Calculated properties

According to DFT-PBEsol, TaNb5N10 (Cm) has a volume of 13 Å³/atom. At the r2SCAN+SOC level, Ti2Nb5 (R-3m) shows a density of states within about 0.2 eV of the Fermi level of 1.406 states/eV per atom. According to DFT-HSE06, monoclinic AuGeTe₄ (C2/m) (+1.2% biaxial strain parallel to (010)) has a volume of 27 Å³/atom. According to DFT-HSE06, tetragonal Mg₂YIn₅O₂ (I4/mmm) has a calculated band gap of 0.0 eV. At the PET-MAD-S 1.6 (machine-learned potential) level, trigonal TiTaNbRu₃ (P3m1) shows a shear modulus (Hill average) of 75.92 GPa, a Young's modulus (Hill average) of 199.8 GPa, an elastic constant C11 of 283.5 GPa, an elastic constant C12 of 129.6 GPa, an elastic constant C13 of 127.0 GPa and an elastic constant C33 of 291.9 GPa. At the DFT-HSE06 level, Cd2Mg3ZnO6 (P1) (remark: without LO-TO splitting) shows a highest zone-center phonon frequency of 553 cm-1. According to DFT-PBEsol, trigonal InNiVBr₆ (P312) (remark: not the ground state) has a formation energy of -0.8 eV/atom. At the DFT (LDA) level, trigonal TaHfMoS₆ (P3m1) (cell parameters taken from TaTiMoS₆) shows a density of states within about 0.2 eV of the Fermi level of 0.365 states/eV per atom.